Calculated properties

Formula & Space group & Method & Remark & Energy of mixing ΔE_mix (reference states: Eu2PdPtGe6 and Ca2PdPtGe6, both in space group Amm2) [meV per atom] \\
\hline
CaEuPdPtGe6 & Amm2 & PBEsol+U & doubtful: it includes the strain energy of another functional's geometry & -0.028 \\